* LuYAl2O6 [Fm-3m], at 8 GPa: PET-OMat-S+D3(BJ) (machine-learned potential) cell volume per atom 10 A^3/atom
* tin triphosphide (SnP$_3$) [#166], ε_[0001] = +1.5%, uniaxial: PBE DOS within ~0.2 eV of E$_F$ 0.234 states/eV per atom, ΔE vs. the undeformed cell 0.517 meV atom⁻¹, tension-positive uniaxial stress 0.473 GPa
* Ti$_3$Ta$_3$Al$_2$C$_4$ [#164], +2.4% equibiaxial strain in (0001), other strain components zero: WC DOS within ~0.4 eV of E$_F$ 0.321 states/eV per atom
* LaPb2TaO6 [C2/m], -2.4% biaxial strain in the (001) plane: MACE-MPA-0 (machine-learned potential) cell volume per atom 16 A^3/atom
* rock-salt SrS [Fm-3m]: GW (G0W0 from LDA) calculated direct band gap 4.739 eV [lab value: smallest direct gap 4.83 eV (NaCl structure, 2 K, at X)]
* CdZnTe$_2$ [#115]: PBE D$_{calc}$ 5.476 g/cm3, mean distance to the closest neighbouring atom 2.738 Å, lattice parameter along the a axis 4.513 Å, unit cell dimension c 6.447 Å, average of the 4 shortest interatomic distances from the Te site 2.775 Å
* vanadium dioxide (VO$_2$) [#139], (100)-plane biaxial strain: -0.5%: PBEsol DOS within ~0.4 eV of E$_F$ 0.512 states/eV per atom, spin polarization near the Fermi level 44.17 %, maximum site-projected spin moment 0.707 μB, ΔE vs. the undeformed cell 0.152 meV atom⁻¹, half-trace of the in-plane stress tensor (compression negative) -0.166 GPa
* Ba2Au2CS [P-6m2]: PET-MAD-S 1.6 (machine-learned potential) ΔE$_f$ -0.3 eV atom⁻¹
* barium calcium tungstate (Ba$_2$CaWO$_6$) [#87], -4.5% equibiaxial strain in (110), other strain components zero: PBEsol ΔE vs. the undeformed cell 68.16 meV atom⁻¹, half-trace of the in-plane stress tensor (compression negative) -18.55 GPa
* PbSnO$_2$ [#36]: LDA calculated direct band gap 1.436 eV
* Ni$_4$GeSi$_3$ [#11]: PBEsol D$_{calc}$ 6.694 g/cm3, mean distance to the closest neighbouring atom 2.280 Å, lattice parameter along the a axis 7.600 Å, lattice parameter b 3.369 Å, unit cell dimension c 7.615 Å, ∠(a, c) of the conventional cell 94.64 deg
* GaAlAsP [#8], ε_[100] = +3%, uniaxial: LDA (remark: doubtful: the result may owe much to the strain of another method's geometry) conduction-band effective mass 0.12 m_0